Computed values

amorphous 51ZrO₂–49SiO₂ (mol%) / r2SCAN+rVV10 (remark: a learned potential made the glass) / density: 3.82 g/cm³